DFT results

At the HSE12 level, TiW3Co8 (P-4m2, tetragonal) shows a density of states within about 0.4 eV of the Fermi level of 0.359 states/eV per atom, a spin polarisation near the Fermi level of -4.96 % and a largest spin moment on one atom of 2.325 μB.
At the SevenNet-0 (machine-learned potential) level, In6AlSb7 (R3m, rhombohedral) (+0.75% uniaxial strain along [1-100]) shows an energy relative to the unstrained cell of 0.235 meV/atom and a uniaxial stress, positive in tension of 0.283 GPa.